Calculated properties

DFT-HSE06 predicts that Ge on Y's site next to Ge on Y's site in cubic Y2O3 (Ia-3) (charge -1, spin 1/2, on the Y site with 6 O at a mean 2.28 Å and the Y site with 6 O at a mean 2.28 Å, about C1 symmetry, nucleus: O with 1 Ge at 1.87 Å and 3 Y at 2.36 to 2.45 Å, 1.87 Å from the atom with the most spin) (remark: this charge is never the stable one) has an a<sub>iso</sub>(¹⁷O) of -73.4 MHz, an A<sub>dip</sub>(¹⁷O) (A∥ = A<sub>iso</sub> + 2A_dip) of -17.2 MHz, a quadrupolar coupling constant χ of oxygen-17 of -4.44 MHz, an asymmetry of the EFG tensor of 0.17, a Voronoi spin population of the atom of 0.106 electrons and a spin-up minus spin-down s occupation in the atom's PAW sphere of 0.009 electrons. PBEsol on HSE06 geometries predicts that a C–Mg defect pair (C<sub>Al</sub>–Mg<sub>Al</sub>) in sapphire (Al<sub>2</sub>O<sub>3</sub>) (charge +2, spin 1, about C1 symmetry, nucleus: O with 4 Al at 1.86 to 2.03 Å, 2.5 Å from the atom with the most spin) has an a<sub>iso</sub>(¹⁷O) of -5.56 MHz, an A<sub>dip</sub>(¹⁷O) (A∥ = A<sub>iso</sub> + 2A_dip) of -12.0 MHz and a Voronoi spin population of the atom of 0.146 electrons. DFT-HSE06 predicts that a Hf–P defect pair (Hf<sub>Ge</sub>–P<sub>Ge</sub>) in α-quartz GeO<sub>2</sub> (charge 0, spin 1/2, about C1 symmetry, nucleus: O with 1 P at 1.53 Å and 1 Hf at 2.23 Å, 2.63 Å from the atom with the most spin) (remark: this charge is never the stable one) has an a<sub>iso</sub>(¹⁷O) of -120 MHz, an A<sub>dip</sub>(¹⁷O) (A∥ = A<sub>iso</sub> + 2A_dip) of -10.3 MHz, a quadrupolar coupling constant χ of oxygen-17 of -4.50 MHz, an asymmetry of the EFG tensor of 0.65, a Voronoi spin population of the atom of 0.098 electrons and a spin-up minus spin-down s occupation in the atom's PAW sphere of 0.013 electrons. r²SCAN on HSE06 geometries predicts that Al on Si's site next to Y on Hf's site in HfSiO4 (I41/amd) (charge -1, spin 1/2, about Cs symmetry, nucleus: O with 1 Si at 1.63 Å and 2 Hf at 2.11 to 2.29 Å, 2.73 Å from the atom with the most spin, mean of 2 alike) (remark: in a test radical the isotropic part was over 25% off the all-electron value) has an a<sub>iso</sub>(¹⁷O) of -7.55 MHz and an A<sub>dip</sub>(¹⁷O) (A∥ = A<sub>iso</sub> + 2A_dip) of -7.50 MHz. DFT-HSE06 gives a C–S defect pair (C<sub>O</sub>–S<sub>O</sub>) in monoclinic HfO<sub>2</sub> (P2<sub>1</sub>/c, no. 14) (charge +1, spin 1/2, on the O site with 3 Hf at a mean 2.08 Å and the O site with 3 Hf at a mean 2.08 Å, about C1 symmetry, nucleus: O with 3 Hf at 2.04 to 2.16 Å, 3.93 Å from the atom with the most spin) an a<sub>iso</sub>(¹⁷O) of -5.92 MHz, an A<sub>dip</sub>(¹⁷O) (A∥ = A<sub>iso</sub> + 2A_dip) of -3.32 MHz, a quadrupolar coupling constant χ of oxygen-17 of 1.13 MHz, an asymmetry of the EFG tensor of 0.65, a Voronoi spin population of the atom of 0.021 electrons and a spin-up minus spin-down s occupation in the atom's PAW sphere of 0.001 electrons. DD-PBE0 on HSE06 geometries gives a Zr–vacancy defect pair (Zr<sub>La</sub>–V<sub>O</sub>) in hexagonal La<sub>2</sub>O<sub>3</sub> (charge -2, spin 3/2, on the O site with 4 La at a mean 2.39 Å, about C3v symmetry, nucleus: O with 5 La at 2.44 to 2.80 Å, 5.24 Å from the atom with the most spin, mean of 3 alike) an a<sub>iso</sub>(¹⁷O) of 0.95 MHz, an A<sub>dip</sub>(¹⁷O) (A∥ = A<sub>iso</sub> + 2A_dip) of 0.15 MHz, a quadrupolar coupling constant χ of oxygen-17 of 0.88 MHz and a Voronoi spin population of the atom of -0.004 electrons. r²SCAN on HSE06 geometries gives a Mg–Sr defect pair (Mg<sub>Hf</sub>–Sr<sub>Hf</sub>) in HfZrO<sub>4</sub> (Pc, no. 7) (polar orthorhombic phase, Hf and Zr in alternate (001) planes, charge -1, spin 1/2, about C1 symmetry, nucleus: O with 2 Zr at 2.11 to 2.22 Å, 1 Hf at 2.18 Å, 1 Mg at 2.24 Å and 1 O at 2.40 Å, 3.14 Å from the atom with the most spin) (remark: this charge is never the stable one; in a test radical the isotropic part was over 25% off the all-electron value) an a<sub>iso</sub>(¹⁷O) of -22.8 MHz and an A<sub>dip</sub>(¹⁷O) (A∥ = A<sub>iso</sub> + 2A_dip) of -15.6 MHz. DD-PBE0 on HSE06 geometries gives a C–Mg defect pair (C<sub>O</sub>–Mg<sub>Zr</sub>) in m-ZrO<sub>2</sub> (charge +1, spin 1/2, on the O site with 3 Zr at a mean 2.09 Å, about C1 symmetry, nucleus: O with 4 Zr at 2.14 to 2.33 Å, 2.62 Å from the atom with the most spin) (remark: this charge is never the stable one) an a<sub>iso</sub>(¹⁷O) of -8.91 MHz, an A<sub>dip</sub>(¹⁷O) (A∥ = A<sub>iso</sub> + 2A_dip) of -1.94 MHz, a quadrupolar coupling constant χ of oxygen-17 of -0.95 MHz and a Voronoi spin population of the atom of 0.017 electrons. DFT-HSE06 gives F on O's site next to a vacancy of Mg in MgO (Fm-3m) (charge +2, spin 3/2, about C2v symmetry, nucleus: O with 5 Mg at 2.14 to 2.25 Å, with the most spin, mean of 2 alike) (remark: HSE06, which gave the structure, may spread the hole too far) an a<sub>iso</sub>(¹⁷O) of -14.7 MHz, an A<sub>dip</sub>(¹⁷O) (A∥ = A<sub>iso</sub> + 2A_dip) of -37.9 MHz, a quadrupolar coupling constant χ of oxygen-17 of -14.4 MHz, an asymmetry of the EFG tensor of 0.04, a Voronoi spin population of the atom of 0.770 electrons and a spin-up minus spin-down s occupation in the atom's PAW sphere of 0.011 electrons. DFT-HSE06 gives W on Ga's site in InGaZnO4 (P2/m) (Ga and Zn ordered in rows, charge +2, spin 1/2, about Cs symmetry, nucleus: O with 1 W at 1.86 Å and 2 Zn at 2.06 Å, 1.86 Å from the atom with the most spin) (remark: sensitive to the k-mesh) an a<sub>iso</sub>(¹⁷O) of -2.85 MHz, an A<sub>dip</sub>(¹⁷O) (A∥ = A<sub>iso</sub> + 2A_dip) of -12.4 MHz, a quadrupolar coupling constant χ of oxygen-17 of 4.69 MHz, an asymmetry of the EFG tensor of 0.20, a Voronoi spin population of the atom of 0.073 electrons and a spin-up minus spin-down s occupation in the atom's PAW sphere of 0.001 electrons. DFT-HSE06 predicts that a vacancy of O next to a vacancy of O in ZrSiO4 (I41/amd) (charge -1, spin 1/2, about C2 symmetry, nucleus: O with 1 Si at 1.64 Å and 2 Zr at 2.12 to 2.23 Å, 2.23 Å from the atom with the most spin, mean of 2 alike) (remark: this charge is never the stable one) has an a<sub>iso</sub>(¹⁷O) of 0.19 MHz, an A<sub>dip</sub>(¹⁷O) (A∥ = A<sub>iso</sub> + 2A_dip) of -1.63 MHz, a quadrupolar coupling constant χ of oxygen-17 of -3.31 MHz, an asymmetry of the EFG tensor of 0.69, a Voronoi spin population of the atom of 0.026 electrons and a PAW-sphere p spin population of the atom of 0.003 electrons. DFT-HSE06 predicts that an Al–O defect pair (Al<sub>Si</sub>–O<sub>N</sub>) in Si<sub>2</sub>N<sub>2</sub>O (Cmc2<sub>1</sub>, no. 36) (charge +1, spin 1/2, about C1 symmetry, nucleus: O with 2 Si at 1.60 to 1.64 Å, 2.65 Å from the atom with the most spin) has an a<sub>iso</sub>(¹⁷O) of -10.9 MHz, an A<sub>dip</sub>(¹⁷O) (A∥ = A<sub>iso</sub> + 2A_dip) of -5.08 MHz, a quadrupolar coupling constant χ of oxygen-17 of -5.13 MHz, an asymmetry of the EFG tensor of 0.23, a Voronoi spin population of the atom of 0.026 electrons and a spin-up minus spin-down s occupation in the atom's PAW sphere of 0.002 electrons. r²SCAN on HSE06 geometries predicts that a F–Mg defect pair (F<sub>O</sub>–Mg<sub>Ti</sub>) in tetragonal SrTiO<sub>3</sub> (charge 0, spin 1/2, on the O site with 4 Sr and 2 Ti at a mean 2.49 Å, about C1 symmetry, nucleus: O with 2 Ti at 1.93 to 2.00 Å and 2 Sr at 2.65 to 2.74 Å, 2.68 Å from the atom with the most spin) (remark: this charge is never the stable one; some of the distortion may be the host's own; in a test radical the isotropic part was over 25% off the all-electron value) has an a<sub>iso</sub>(¹⁷O) of -11.4 MHz and an A<sub>dip</sub>(¹⁷O) (A∥ = A<sub>iso</sub> + 2A_dip) of -12.1 MHz. DFT-HSE06 gives Ag on In's site in bixbyite In2O3 (Ia-3) (charge +1, spin 1/2, on the In site with 6 O at a mean 2.18 Å, about Ci symmetry, nucleus: O with 3 In at 2.14 to 2.20 Å and 1 Ag at 2.24 Å, 2.24 Å from the atom with the most spin, mean of 2 alike) an a<sub>iso</sub>(¹⁷O) of -56.6 MHz, an A<sub>dip</sub>(¹⁷O) (A∥ = A<sub>iso</sub> + 2A_dip) of -41.7 MHz, a quadrupolar coupling constant χ of oxygen-17 of -3.68 MHz, an asymmetry of the EFG tensor of 0.51, a Voronoi spin population of the atom of 0.258 electrons and a spin-up minus spin-down s occupation in the atom's PAW sphere of 0.009 electrons. PBEsol on HSE06 geometries gives In on Ga's site next to a vacancy of O in beta-Ga2O3 (C2/m) (charge +1, spin 1/2, on the Ga site with 4 O at a mean 1.84 Å and the O site with 3 Ga at a mean 1.91 Å, about Cs symmetry, nucleus: O with 3 Ga at 1.85 to 1.90 Å, 3.37 Å from the atom with the most spin, mean of 2 alike) (remark: this charge is never the stable one) an a<sub>iso</sub>(¹⁷O) of -17.8 MHz, an A<sub>dip</sub>(¹⁷O) (A∥ = A<sub>iso</sub> + 2A_dip) of -2.65 MHz, a quadrupolar coupling constant χ of oxygen-17 of 6.87 MHz and a Voronoi spin population of the atom of 0.023 electrons. DFT-HSE06 gives Zn-site Mn in B4 ZnO (charge 0, spin 5/2, about C3v symmetry, nucleus: O with 3 Zn at 1.96 to 1.97 Å and 1 Mn at 2.03 Å, 2.03 Å from the atom with the most spin, mean of 3 alike) an a<sub>iso</sub>(¹⁷O) of -6.19 MHz, an A<sub>dip</sub>(¹⁷O) (A∥ = A<sub>iso</sub> + 2A_dip) of -0.59 MHz, a quadrupolar coupling constant χ of oxygen-17 of 1.39 MHz, an asymmetry of the EFG tensor of 0.09, a Voronoi spin population of the atom of 0.075 electrons and a spin-up minus spin-down s occupation in the atom's PAW sphere of 0.003 electrons. DD-PBE0 on HSE06 geometries gives a C–O defect pair (C<sub>Si</sub>–O<sub>C</sub>) in 3C-SiC (3C polytype, charge +1, spin 1/2, about C3v symmetry, nucleus: O with 3 Si at 1.84 Å, part of the defect, 2.77 Å from the atom with the most spin) an a<sub>iso</sub>(¹⁷O) of -47.4 MHz, an A<sub>dip</sub>(¹⁷O) (A∥ = A<sub>iso</sub> + 2A_dip) of -0.73 MHz, a quadrupolar coupling constant χ of oxygen-17 of 6.67 MHz and a Voronoi spin population of the atom of 0.015 electrons. PBEsol on HSE06 geometries predicts that an Al–S defect pair (Al<sub>Si</sub>–S<sub>O</sub>) in low quartz (SiO<sub>2</sub>) (charge 0, spin 1/2, about C1 symmetry, nucleus: O with 2 Si at 1.59 to 1.62 Å, 3.02 Å from the atom with the most spin) has an a<sub>iso</sub>(¹⁷O) of -1.42 MHz, an A<sub>dip</sub>(¹⁷O) (A∥ = A<sub>iso</sub> + 2A_dip) of -6.03 MHz, a quadrupolar coupling constant χ of oxygen-17 of -4.98 MHz and a Voronoi spin population of the atom of 0.036 electrons.